Calculated properties

crystal  symmetry  theory  average formation energy E_f for a vacancy set [eV]
hexagonal Hf3Mo2Si3  P63/mcm  DFT (r2SCAN)  2.26
hexagonal LaTaNi2Si2  P63/mmc  DFT (r2SCAN)  2.29